Simulation summary

r2SCAN predicts that the (100) surface of Ba2In3Sn (Cm) (ending in Ba over In) has an average surface energy of 0.55 J/m^2 and an average isotropic surface stress (positive = tensile) of 0.3 N/m.